DFT results

Task: estimate the DFT-r2SCAN result for RuCo2NiSi8 (P4/mmm) (+2% biaxial strain parallel to (001)).
Answer: resistivity at 300 K 38 μΩ cm

Task: estimate the DFT-PBEsol result for Ti4ZnC2S (P-6m2).
Answer: resistivity at 300 K 35 μΩ cm